DFT results

## surface reaction cyclo[CH(SiCl3)CHCHCHCH](ads) → Cp(ads) + SiCl3(ads) on Si-terminated C49-TiSi2(021) (a < c < b setting)
rev-vdW-DF2 results
remark: a much lower path may exist; DFT didn't follow the whole path
Si–C distance in the transition state, breaking bond: 2.38 Å
TS imaginary mode frequency with a frozen slab (absolute value): 157 cm-1
net adsorbate charge at the transition state from Bader analysis: -1.16 e
ΔE_ZPE‡ for the forward reaction: -0.10 eV

## splitting of adsorbed cyclo[CH(SiCl2)CHCHCHCH] into adsorbed Cp and adsorbed SiCl2 on the Si-terminated (10-12) facet of NbSi2
rev-vdW-DF2 results
Si–C distance in the transition state, breaking bond: 2.84 Å
TS imaginary mode frequency with a frozen slab (absolute value): 58 cm-1
net adsorbate charge at the transition state from Bader analysis: -0.97 e
ΔE_ZPE‡ for the forward reaction: -0.07 eV

## the reaction cyclo[CH(Si)CHCHCHCH]* → (Cp)* + Si* on Sc/Si-terminated ScSi(010) (axes c < a < b)
rev-vdW-DF2 results
remark: the saddle has no imaginary mode on a rigid slab
Si–C distance in the transition state, breaking bond: 2.04 Å
net adsorbate charge at the transition state from Bader analysis: -1.24 e
ΔE_ZPE‡ for the forward reaction: -0.04 eV

## cyclo[CH(SiH3)CHCHCHCH](ad) → Cp(ad) + SiH3(ad) on Ni2Si(100) (δ phase, Ni-terminated, b < a < c)
rev-vdW-DF2 results
remark: it probably has a faster way to split
Si–C distance in the transition state, breaking bond: 2.83 Å
TS imaginary mode frequency with a frozen slab (absolute value): 163 cm-1
net adsorbate charge at the transition state from Bader analysis: -0.05 e
ΔE_ZPE‡ for the forward reaction: -0.07 eV